Simulation summary

We ran DFT (r2SCAN) on tetragonal ZrTiPd intermetallic [I4mm, #107] and found that its magnitude of CQ(Ti) is 8.88 MHz, its highest NQR transition frequency for Ti is 1.90 MHz, its Vzz(Pd) is -7.05 ×10²¹ V/m², its EFG asymmetry parameter η at the Pd site is 0.00, its magnitude of CQ(Pd) is 113 MHz and its highest NQR transition frequency for Pd is 33.8 MHz.
We ran r²SCAN+rVV10 on cubic Na6InBr8 (sodium indium bromide) [Fm-3m, #225] and found that its magnitude of CQ(In) is 0.635 MHz and its highest NQR transition frequency for In is 0.106 MHz.
We ran r²SCAN+U on NiTcO5 [C2/c] and found that its magnitude of CQ(Tc) is 14.9 MHz and its highest NQR transition frequency for Tc is 2.41 MHz.
When tetragonal ZrNi4Ge2 (zirconium nickel germanide) [P42/mnm, #136] is calculated with DFT (r2SCAN), the magnitude of CQ(Ni) is 2.26 MHz, the highest NQR transition frequency for Ni is 1.14 MHz, the Vzz(Ge) is -3.09 ×10²¹ V/m², the EFG asymmetry parameter η at the Ge site is 0.43, the magnitude of CQ(Ge) is 14.7 MHz and the highest NQR transition frequency for Ge is 2.40 MHz.
We ran r²SCAN+U on rhombohedral CsNiO9P3 [R3, #146] and found that its magnitude of CQ(Ni) is 0.891 MHz, its highest NQR transition frequency for Ni is 0.446 MHz, its Vzz(P) is -8.49 ×10²¹ V/m² and its EFG asymmetry parameter η at the P site is 0.36.
When trigonal TiMnGaC (titanium manganese gallium carbide) [P-3m1, #164] is calculated with DFT (r2SCAN), the magnitude of CQ(Mn) is 10.4 MHz, the highest NQR transition frequency for Mn is 3.11 MHz, the Vzz(Ga) is -12.1 ×10²¹ V/m², the EFG asymmetry parameter η at the Ga site is 0.00, the magnitude of CQ(Ga) is 50.2 MHz and the highest NQR transition frequency for Ga is 25.1 MHz.
We ran r²SCAN+rVV10 on monoclinic BiIn2GaSe6 (bismuth indium gallium selenide) [C2/c, #15] and found that its magnitude of CQ(In) is 238 MHz, its highest NQR transition frequency for In is 38.7 MHz, its Vzz(Ga) is -4.56 ×10²¹ V/m², its EFG asymmetry parameter η at the Ga site is 0.75, its magnitude of CQ(Ga) is 18.9 MHz and its highest NQR transition frequency for Ga is 10.3 MHz.
When triclinic AsF6HK2 [P1, #1] is calculated with DFT (r2SCAN), the magnitude of CQ(H) is 0.078 MHz and the highest NQR transition frequency for H is 0.060 MHz.
When trigonal BaO8SbV2 [P-3, #147] is calculated with r²SCAN+U, the magnitude of CQ(V) is 1.62 MHz, the highest NQR transition frequency for V is 0.347 MHz, the Vzz(Sb) is -3.34 ×10²¹ V/m², the EFG asymmetry parameter η at the Sb site is 0.00, the magnitude of CQ(Sb) is 43.9 MHz and the highest NQR transition frequency for Sb is 13.2 MHz.
We ran DFT (r2SCAN) on VGa [P21/m] and found that its magnitude of CQ(Ga) is 17.3 MHz and its highest NQR transition frequency for Ga is 9.83 MHz.
When tetragonal SmScGe (samarium scandium germanide) [I4/mmm, #139] is calculated with DFT (r2SCAN), the magnitude of CQ(Ge) is 4.12 MHz and the highest NQR transition frequency for Ge is 0.687 MHz.
When hexagonal Hf3FeGa3Ge2 (hafnium iron gallium germanide) [P-62m, #189] is calculated with DFT (r2SCAN), the magnitude of CQ(Ge) is 32.0 MHz and the highest NQR transition frequency for Ge is 5.34 MHz.
When monoclinic Sr2Pd2Cu intermetallic [C2/c, #15] is calculated with DFT (r2SCAN), the magnitude of CQ(Pd) is 196 MHz, the highest NQR transition frequency for Pd is 52.6 MHz, the Vzz(Cu) is -4.07 ×10²¹ V/m², the EFG asymmetry parameter η at the Cu site is 0.32, the magnitude of CQ(Cu) is 21.7 MHz and the highest NQR transition frequency for Cu is 11.0 MHz.
When tetragonal Ti2NbP2 (titanium niobium phosphide) [P4/mbm, #127] is calculated with DFT (r2SCAN), the magnitude of CQ(Nb) is 32.8 MHz, the highest NQR transition frequency for Nb is 5.47 MHz, the Vzz(P) is 4.02 ×10²¹ V/m² and the EFG asymmetry parameter η at the P site is 0.42.
We ran DFT (r2SCAN) on orthorhombic Y2RhIr4B4 (yttrium rhodium iridium boride) [Fmmm, #69] and found that its magnitude of CQ(B) is 0.851 MHz and its highest NQR transition frequency for B is 0.451 MHz.
We ran DFT (r2SCAN) on SrMgGaSn2 [I-4m2] and found that its magnitude of CQ(Mg) is 2.57 MHz, its highest NQR transition frequency for Mg is 0.772 MHz, its Vzz(Ga) is 1.89 ×10²¹ V/m², its EFG asymmetry parameter η at the Ga site is 0.00, its magnitude of CQ(Ga) is 7.80 MHz and its highest NQR transition frequency for Ga is 3.90 MHz.
We ran r²SCAN+U on tetragonal Ca2CuF6 (calcium copper fluoride) [P42/mnm, #136] and found that its magnitude of CQ(Cu) is 163 MHz and its highest NQR transition frequency for Cu is 82.1 MHz.
We ran r²SCAN+rVV10 on monoclinic BrCu2HgI3 [Cm, #8] and found that its magnitude of CQ(Br) is 138 MHz and its highest NQR transition frequency for Br is 70.8 MHz.
When tetragonal SrScIn2 intermetallic [P4/mmm, #123] is calculated with DFT (r2SCAN), the magnitude of CQ(Sc) is 11.8 MHz, the highest NQR transition frequency for Sc is 2.52 MHz, the Vzz(In) is -0.20 ×10²¹ V/m², the EFG asymmetry parameter η at the In site is 0.00, the magnitude of CQ(In) is 3.68 MHz and the highest NQR transition frequency for In is 0.614 MHz.
We ran DFT (r2SCAN) on hexagonal BaThN2 (barium thorium nitride) [P63/mmc, #194] and found that its magnitude of CQ(Th) is 2987 MHz, its highest NQR transition frequency for Th is 896 MHz, its Vzz(N) is 1.28 ×10²¹ V/m², its EFG asymmetry parameter η at the N site is 0.00, its magnitude of CQ(N) is 0.631 MHz and its highest NQR transition frequency for N is 0.473 MHz.
We ran r²SCAN+rVV10 on BiTaF8 [P21/m] and found that its magnitude of CQ(Ta) is 249 MHz and its highest NQR transition frequency for Ta is 49.8 MHz.
We ran r²SCAN+rVV10 on trigonal RbKReBr6 (rubidium potassium rhenium bromide) [P-31c, #163] and found that its magnitude of CQ(K) is 1.22 MHz, its highest NQR transition frequency for K is 0.611 MHz, its Vzz(Re) is -0.189 ×10²¹ V/m², its EFG asymmetry parameter η at the Re site is 0.00, its magnitude of CQ(Re) is 8.88 MHz and its highest NQR transition frequency for Re is 2.66 MHz.
When orthorhombic Tl2Pb2InBr7 (thallium lead indium bromide) [Imm2, #44] is calculated with r²SCAN+rVV10, the magnitude of CQ(In) is 49.1 MHz and the highest NQR transition frequency for In is 8.01 MHz.
When hexagonal CuAl intermetallic [P-6m2, #187] is calculated with DFT (r2SCAN), the magnitude of CQ(Al) is 4.09 MHz and the highest NQR transition frequency for Al is 1.23 MHz.
When trigonal AgPbBiCl6 (silver lead bismuth chloride) [P-31c, #163] is calculated with r²SCAN+rVV10, the magnitude of CQ(Bi) is 21.7 MHz, the highest NQR transition frequency for Bi is 3.61 MHz, the Vzz(Cl) is -9.08 ×10²¹ V/m², the EFG asymmetry parameter η at the Cl site is 0.98, the magnitude of CQ(Cl) is 17.9 MHz and the highest NQR transition frequency for Cl is 10.3 MHz.
When tetragonal BGeLiO4 [I-4, #82] is calculated with DFT (r2SCAN), the magnitude of CQ(Ge) is 14.0 MHz, the highest NQR transition frequency for Ge is 2.33 MHz, the Vzz(B) is -0.037 ×10²¹ V/m², the EFG asymmetry parameter η at the B site is 0.00, the magnitude of CQ(B) is 0.036 MHz and the highest NQR transition frequency for B is 0.018 MHz.
When hexagonal Ti4AuInN2 (titanium gold indium nitride) [P-6m2, #187] is calculated with DFT (r2SCAN), the magnitude of CQ(N) is 0.131 MHz and the highest NQR transition frequency for N is 0.099 MHz.
When CsLiTlSb [R3m] is calculated with r²SCAN+rVV10, the magnitude of CQ(Sb) is 48.2 MHz and the highest NQR transition frequency for Sb is 14.4 MHz.
We ran DFT (r2SCAN) on hexagonal Hf6CoZn2 intermetallic [P-62m, #189] and found that its magnitude of CQ(Zn) is 20.7 MHz and its highest NQR transition frequency for Zn is 6.20 MHz.
We ran DFT (r2SCAN) on trigonal AsPSb2Ti4 [P-3m1, #164] and found that its magnitude of CQ(As) is 15.1 MHz, its highest NQR transition frequency for As is 7.55 MHz, its Vzz(P) is 0.85 ×10²¹ V/m² and its EFG asymmetry parameter η at the P site is 0.00.
We ran DFT (r2SCAN) on tetragonal As2MnO2Ra2Zn2 [I4/mmm, #139] and found that its magnitude of CQ(As) is 4.84 MHz, its highest NQR transition frequency for As is 2.42 MHz, its Vzz(O) is 5.27 ×10²¹ V/m², its EFG asymmetry parameter η at the O site is 0.73, its magnitude of CQ(O) is 3.26 MHz and its highest NQR transition frequency for O is 0.903 MHz.
We ran r²SCAN+rVV10 on trigonal NaSrTbCl6 (sodium strontium terbium chloride) [P-31c, #163] and found that its magnitude of CQ(Sr) is 5.08 MHz, its highest NQR transition frequency for Sr is 0.847 MHz, its Vzz(Cl) is 4.12 ×10²¹ V/m², its EFG asymmetry parameter η at the Cl site is 0.81, its magnitude of CQ(Cl) is 8.15 MHz and its highest NQR transition frequency for Cl is 4.50 MHz.